First-principles data

Crystal & Symmetry & Case & Method & Remark & Result \\
\hline
diamond cubic Si & Fd-3m & Au on Si's site next to B on Si's site, net spin 1 μB at charge +1 and 2 μB at charge 0 & DFT (r2SCAN) & the spin is unsure; such values missed their lab check & PL FWHM (0 K, hole capture, initial charge 0) 0.05 eV \\
polar orthorhombic (Pca21) Hf0.5Zr0.5O2 & - & (101) film at 0% biaxial strain, one quasi-random Hf16Zr16O64 cell, uniform polarization reversal with the polar and spacer layers swapping roles & HSE06 on r²SCAN+rVV10 geometries & another path to the same state is lower & theoretical VBM–CBM gap (at the transition state) 6.13 eV \\
C1 Si1 & F$\bar{4}$3m & interstitial C at the C core of the 90° Shockley partial, Burgers vector 1/6⟨112⟩, line along ⟨110⟩, glide plane (111), core structure: glide set, with the double-period reconstruction, one defect per 12.3 Å of line & dielectric-dependent r²SCAN hybrid on r²SCAN geometries & the same calculation in r2SCAN missed its lab check in Si & segregation energy from the bulk (charge state +1) to the dislocation core (charge state 0), Fermi level at mid-gap, sign chosen so that positive means attraction 5.18 eV \\
adsorbate-free Cu (111) facet & - & surface Cu atom (bonded to 9 Cu, and to Si of the adsorbate; level with the adsorbate-free surface's top heavy atom; Cu-Cu 2.49 to 2.59 Å, Cu-adsorbate Si 2.27 Å; one of 2 alike) beside intact adsorbed SiF2, surface concentration Γ = 1.14 nm⁻² & r²SCAN on r²SCAN+rVV10 geometries & - & ground-state Bader charge of Cu -0.17 e; Bader charge on core-ionised Cu, counting the hole's positive charge 0.34 e \\
ordered Mg$_{0.5}$Zn$_{0.5}$O & Pmc2$_{1}$ & substitutional silver impurity at the magnesium site (AgMg), alloy with an ordered atomic arrangement & DFT (r2SCAN) & the spin is unsure & number of unpaired electrons (q = +1) 2; number of unpaired electrons (q = 0) 1; number of unpaired electrons (q = -1) 0.0; m$_{loc}$(Ag), q = +1, PAW-sphere projection 0.53 μB; m$_{loc}$(Ag), q = 0, PAW-sphere projection 0.36 μB \\
antiparallel bilayer of GaSe-type InS on SnSe2 midway between AbC AccA and AbC BaaB stacking & - & stacking sequence read from the bottom up, capital letters denote anions, lattice-matched by strain & rev-vdW-DF2 & not checked against measurements & potential step ΔV (upper minus lower vacuum) 2.7 mV \\
cubic Sc2O3 & Ia-3 & Li on Sc's site, on the 8a site with 6 O neighbours at a mean 2.12 Å & hybrid DFT (HSE06) & a charge may not be stable; a further charge may be stable & q$_{max}$ (stable charge states) 3 e \\
alpha-Al$_{2}$O$_{3}$ & R$\bar{3}$c & defect pair of a substitutional zinc impurity at the aluminum site and a hydrogen interstitial defect (Zn$_{\mathrm{Al}}$–H$_{\mathrm{i}}$), charge -1, spin 1/2, about C3 symmetry, nucleus: H with 1 Zn at 1.77 Å and 1 Al at 1.95 Å, part of the defect and with the most spin & PBEsol on HSE06 geometries & this charge is never the stable one & ¹H isotropic hyperfine coupling constant 1202 MHz; electron–nuclear dipolar coupling A$_{dip}$ of ¹H (A∥ = A$_{iso}$ + 2A_dip) 6.10 MHz; Voronoi spin population of the atom 0.575 electrons \\
aqueous H$_{2}$O$_{2}$ oxidation of the Ge–H bond in the SiGe model cluster Ge(SiH$_{3}$)(OH)$_{2}$–H & - & 3 additional explicit water molecules, 1 M etchant, stepwise oxidation & PBE0-D3(BJ)/SMD//B3LYP-D4 & this method missed its lab check; in ωB97M-V/SMD it lies below a neighboring minimum, so is no barrier from that side & Gibbs activation energy ΔG‡ of TS1 measured from the separate reactants (2 H transfers with formation of the Ge-O bond, 25 °C) 75.2 kJ mol⁻¹ \\
Ga(CH$_{3}$)(NH$_{2}$)$_{2}$ + NH$_{3}$ → Ga(NH$_{2}$)$_{3}$ + CH$_{4}$ TS (protolysis, gas phase) & - & S = 0 pathway & ωB97X-D3(BJ) & - & magnitude of the imaginary wavenumber 1582 cm^-1; internuclear distance R(Ga–H) of the additional bond between the two reactant fragments 1.89 Å; Mayer bond order (MBO) of the additional Ga–H bond linking the reactants 0.14; Hirshfeld charge of the first reactant fragment -0.03 e \\
amorphous In-Ga-O with In:Ga = 1:5 & - & O atom (bonded to 1 In and 2 Ga; to 1 In and 3 Ga without the defect; 2.66 Å from the defect) at an O vacancy holding one H (charge -1; as H on metal; the missing O was bonded to 3 Ga; nearest metals Ga at 2.0 Å, Ga at 2.2 Å, Ga at 2.2 Å, Ga at 3.4 Å and In at 3.5 Å) & DFT (r2SCAN) & not checked against measurements; a learned potential made the glass; it may ionize in a larger cell; metals trap two of the electrons, and in HSE06 such forms are almost never as stable as charge +1; without the cell's charged background, about 0.2 eV higher per unit of positive charge; with the core hole its sign may differ & initial-state O 1s binding energy relative to the average for oxygen in the defect-free film -0.04 eV; initial-state contribution to the O 1s binding energy shift, referenced to the same atom with no defect present -0.32 eV \\
amorphous In$_{2}$O$_{3}$ (a-In$_{2}$O$_{3}$) & - & In atom (bonded to 6 O at 2.05 to 2.36 Å), defect-free, melt-quenched sample 6 & r²SCAN with semicore states & such values missed their lab check, which had only other elements; a learned potential made the glass & C_Q (e²qQ/h) of ¹¹⁵In 216 MHz \\